Computed values

orthorhombic TaGa₂Co [F222] was studied in MACE-MPA-0 (machine-learned potential) (remark: doubtful: the cell and its end members may not have kept one structure), where its alloy formation enthalpy from the I4/mmm parent compounds TaCo₃ and TaGa₃ equals 56.26 meV/atom.